Calculated properties

RbTl2UI8 (P-1)
functional: r2SCAN+U
formation energy from the elements: -0.95 eV atom⁻¹

rhombohedral K3PaS8U3 (#166)
functional: r2SCAN+rVV10
formation energy from the elements: -1.79 eV atom⁻¹

NiRhCuAl (F-43m)
functional: r²SCAN
formation energy from the elements: -0.49 eV atom⁻¹

cubic Co8Mn3Si5 (#221)
functional: r²SCAN
formation energy from the elements: -0.48 eV atom⁻¹